Simulation summary

r2SCAN+rVV10 predicts that La₆Sb₂As₃Se in C2/m, No. 12 has a hyperbolic window width of 0.00 eV and an average interband ε₂ between 800 and 2500 nm of 2.1.

r²SCAN predicts that Zr₁₂AuIn₃ in P4/mmm, No. 123 has a hyperbolic window width of 0.00 eV and an average interband ε₂ between 800 and 2500 nm of 52.

r²SCAN gives Ba3Mg2In7 in R-3m a hyperbolic window width of 0.00 eV and an average interband ε₂ between 800 and 2500 nm of 45.

r²SCAN gives Sm-type Y a hyperbolic window width of 0.07 eV and an average interband ε₂ between 800 and 2500 nm of 28.

r²SCAN gives CuZnSeS in R3m, No. 160 a hyperbolic window width of 0.00 eV and an average interband ε₂ between 800 and 2500 nm of 10.

r²SCAN gives La2Ni3AuSn4 in P-4m2 a hyperbolic window width of 0.00 eV and an average interband ε₂ between 800 and 2500 nm of 26.

r²SCAN predicts that InTi₄N₃ in P6₃/mmc, No. 194 has a hyperbolic window width of 0.00 eV and an average interband ε₂ between 800 and 2500 nm of 49.

r²SCAN predicts that CaNi₃Sn₂ in P6₃/mmc, No. 194 has a hyperbolic window width of 0.00 eV and an average interband ε₂ between 800 and 2500 nm of 19.